* tetragonal CaPtPdGe$_{2}$ (space group I$\bar{4}$m2, no. 119): r2SCAN density of states within about 0.2 eV of the Fermi level 0.482 states/eV per atom, shear modulus (Hill average) 26.02 GPa, Young's modulus (Hill average) 71.89 GPa, elastic constant C11 156.7 GPa, elastic constant C12 51.96 GPa, elastic constant C13 84.94 GPa
* tetragonal CsRbIrCl$_{4}$Br$_{2}$ (space group I$\bar{4}$m2, no. 119), +1.2% equibiaxial strain in (001): GAM (remark: doubtful: the average over energy may be far from the value at the Fermi level itself, and can even change the other way) density of states within about 0.2 eV of the Fermi level 0.755 states/eV per atom
* CoNi5Al2 (space group I4/mmm), on the lattice of Ni5PtAl2: HSE06 density of states within about 0.2 eV of the Fermi level 0.341 states/eV per atom, spin polarisation near the Fermi level -16.67 %, largest spin moment on one atom 2.024 μB
* rhombohedral IrCu$_{5}$ (space group R32, no. 155), -1.5% equibiaxial strain in (10$\bar{1}$0): PBEsol density of states within about 0.2 eV of the Fermi level 0.473 states/eV per atom, energy relative to the unstrained cell 4.449 meV/atom, mean in-plane stress, positive in tension -3.933 GPa
* tetragonal Ba$_{2}$IrO$_{4}$ (space group I4/mmm, no. 139), +2% equibiaxial strain in (001): HSE06 density of states within about 0.2 eV of the Fermi level 0.435 states/eV per atom, energy relative to the unstrained cell 11.04 meV/atom, mean in-plane stress, positive in tension 5.387 GPa
* hexagonal MnPdP (space group P$\bar{6}$2m, no. 189): r2SCAN (remark: not the ground state) density of states within about 0.2 eV of the Fermi level 0.321 states/eV per atom, spin polarisation near the Fermi level 44.75 %, shear modulus (Hill average) 38.60 GPa, Young's modulus (Hill average) 104.7 GPa, elastic constant C11 193.2 GPa, elastic constant C12 106.2 GPa
* tetragonal RuPt$_{6}$Ni (space group P4/mmm, no. 123): PBEsol density of states within about 0.2 eV of the Fermi level 1.531 states/eV per atom, spin polarisation near the Fermi level -9.71 %, largest spin moment on one atom 0.421 μB, magnetocrystalline anisotropy (positive for an easy axis) 0.069 meV/atom, magnetocrystalline anisotropy per volume (positive for an easy axis) 0.779 MJ/m³, orbital moment of the most magnetic element 0.009 μB
* hexagonal Ni$_{3}$PdInBi (space group P$\bar{6}$m2, no. 187): LDA density of states within about 0.2 eV of the Fermi level 0.704 states/eV per atom
* orthorhombic Ta$_{3}$Ru$_{3}$Pd$_{2}$ (space group Pmmm, no. 47), -2.25% equibiaxial strain in (100): MS-PBEl density of states within about 0.2 eV of the Fermi level 0.701 states/eV per atom
* rhombohedral Pt$_{2}$Cu$_{3}$ (space group R$\bar{3}$m, no. 166), in the unit cell of Co$_{2}$Cu$_{3}$: rVV10 density of states within about 0.2 eV of the Fermi level 0.372 states/eV per atom
* rhombohedral La$_{2}$InTe (space group R$\bar{3}$m, no. 166): LDA density of states within about 0.2 eV of the Fermi level 0.622 states/eV per atom, mean Fermi velocity 3.721 10⁵ m/s
* cubic Hf$_{4}$S (space group Pm$\bar{3}$m, no. 221): LDA density of states within about 0.2 eV of the Fermi level 0.764 states/eV per atom
* tetragonal TiTa$_{7}$ (space group P4/mmm, no. 123), uniaxially strained by +2% along [001], zero transverse strain: r2SCAN density of states within about 0.2 eV of the Fermi level 1.488 states/eV per atom, energy relative to the unstrained cell 5.342 meV/atom, uniaxial stress, positive in tension 4.620 GPa
* tetragonal ZnY$_{2}$Pd$_{3}$ (space group P4/mmm, no. 123): PBEsol (remark: doubtful: the k-mesh, or the interpolation on it, may be too coarse) density of states within about 0.2 eV of the Fermi level 0.493 states/eV per atom
* monoclinic ordered Cs$_{0.5}$Rb$_{1.5}$CuSn (space group Pm, no. 6), +0.5% equibiaxial strain in (010): PBEsol density of states within about 0.2 eV of the Fermi level 0.708 states/eV per atom, energy relative to the unstrained cell 0.117 meV/atom, mean in-plane stress, positive in tension 0.134 GPa
* hexagonal MgYCu$_{2}$ (space group P6$_{3}$/mmc, no. 194): r2SCAN density of states within about 0.2 eV of the Fermi level 0.705 states/eV per atom